According to r2SCAN+rVV10, V- and N-doped o-ZrO2 (Pca2₁), V on 12.5% of cation sites and N on 6.25% of anion sites (fully relaxed Zr28V4O60N4 supercell, one special quasi-random structure) (remark: the polar phase is strongly distorted; a more distorted form of the stress-free polar phase is lower) has a Z*(V), mean of 4.77 e, a Z*(Zr), mean of 5.48 e, a Z*(O), mean of -2.71 e and a Z*(N), mean of -2.44 e.
At the r2SCAN+rVV10 level, V- and N-doped o-Hf0.5Zr0.5O2 (Pca2₁), V on 6.25% of cation sites and N on 3.12% of anion sites (fully relaxed Hf15Zr15V2O62N2 supercell, one special quasi-random structure) shows a Z*(V), mean of 4.71 e, a Z*(Hf), mean of 5.29 e, a Z*(Zr), mean of 5.36 e, a Z*(O), mean of -2.66 e and a Z*(N), mean of -2.28 e.
At the r2SCAN+rVV10 level, HfO2 doped with 12.5% V (cation-site basis) in the polar orthorhombic Pca2_1 phase, with 3.12% cation vacancies (cation-site basis) as charge compensation (fully relaxed Hf27V4O64 supercell, one special quasi-random structure) shows a Z*(V), mean of 5.24 e, a Z*(Hf), mean of 5.30 e and a Z*(O), mean of -2.56 e.